Computed values

[PET-OMat-S+D3(BJ) (machine-learned potential)] ordered GaSe0.75S0.25 in Cm, No. 8, Cm atomic arrangement with 50% mixed pairs: energy relative to the Cm order with 39% unlike pairs = -1.584 meV/atom
[HSE06] ordered SrMgZn0.5Hg1.5Si2 in P1, No. 1 (remark: doubtful: it includes the strain energy of another functional's geometry): energy relative to the Cm order with 39% unlike pairs = 2.087 meV/atom